Simulation summary

| crystal | symmetry | case | theory | result |
|---|---|---|---|---|
| LiK3O2 | Pn-3m | under 12 GPa pressure | HSE06 | calculated smallest direct gap 3.633 eV |
| Al5NiCo4 | P4/m | -3.6% (001) biaxial strain | PW91 | calculated band gap 0.00 eV |
| Cu2PbSnTe4 | I-4 | +1.6% biaxial strain in the (100) plane | PBEsol | calculated band gap 0.00 eV |
| W2ZnMgO8 | P2 | +2.4% [001] uniaxial strain | LDA | calculated smallest direct gap 3.061 eV |